Task: estimate the TASK result for a C dangling bond (backed by three C, a C on a Si site of the top layer) with added O near the interface of SiO2 on the polar faces of 4H-SiC (model 4) (distance from interface 1 1.1 Å, within 4H-SiC, (0001) Si-face in contact with SiO2) (remark: one site in one model; a lower structure may be missing; the defect moves or rebonds away from this site; its depth differs with its charge; the same calculation in HSE06 missed its lab check).
Answer: Fermi level above the 4H-SiC VBM at which charge states 0 and -1 have equal formation energy 1.35 eV

Q: What does detailed balance with unit sticking on r2SCAN+rVV10//rev-vdW-DF2 give for the Al(N,N'-dimethylacetamidinate)Cl2 fragment on Al/Ni-terminated NiAl(110) (Me-amd: N,N'-dimethylacetamidinate) (remark: the same calculation in rev-vdW-DF2 missed its lab check on binding energies)?
A: The log10 k_des(200 °C) in s⁻¹ is 2.4.